DFT results

According to DFT (r2SCAN), HfH3 (No. 194) has a net magnetic moment of 0.00 μB per atom.
According to DFT (r2SCAN), MgOHCl (No. 160) has a net magnetic moment of 0.00 μB per atom.
At the r2SCAN+rVV10 level, Cs2BiInBr6 (I4/m) shows a net magnetic moment of 0.00 μB per atom.
At the r2SCAN+rVV10 level, AuI (No. 141) shows a net magnetic moment of 0.00 μB per atom.
At the r2SCAN+U level, NiGe3F6 (P3m1) shows a net magnetic moment of 0.00 μB per atom.
At the DFT (r2SCAN) level, Sr3GaSb3 (C2/m) shows a net magnetic moment of 0.00 μB per atom.
At the DFT (r2SCAN) level, NbNiSn (P63/mmc) shows a net magnetic moment of 0.00 μB per atom.
According to DFT (r2SCAN), γ-TiAl (P4/mmm) (remark: the magnetic order is undecided) has a net magnetic moment of 0.00 μB per atom.
At the r2SCAN+rVV10 level, NaPb2SbTe4 (C2/m) shows a net magnetic moment of 0.00 μB per atom.
At the DFT (r2SCAN) level, IrTcHf2 (No. 225) shows a net magnetic moment of 0.00 μB per atom.
According to DFT (r2SCAN), InFe8Zr3 (No. 115) has a net magnetic moment of 1.27 μB per atom.
According to r2SCAN+rVV10, GaCa2H2 (No. 139) (remark: the magnetic order is undecided) has a net magnetic moment of 0.20 μB per atom.
At the r2SCAN+rVV10 level, Ba2SrCl6 (I4/mmm) shows a net magnetic moment of 0.00 μB per atom.
At the DFT (r2SCAN) level, Ca(OH)F (P213) shows a net magnetic moment of 0.00 μB per atom.
At the r2SCAN+rVV10 level, SnCaNa2Te4 (No. 121) shows a net magnetic moment of 0.00 μB per atom.
According to DFT (r2SCAN), Na2ZnGeO4 (Pc) has a net magnetic moment of 0.00 μB per atom.